DFT results

When ordered AlAs$_{0.875}$Sb$_{0.125}$ (space group Pm) (+1% biaxial strain in the (001) plane) is calculated with GFN1-xTB (tight binding), the total energy per atom referenced to zero strain is 1.278 meV atom⁻¹ and the average of the two in-plane principal stresses (tension taken as positive) is 0.912 GPa.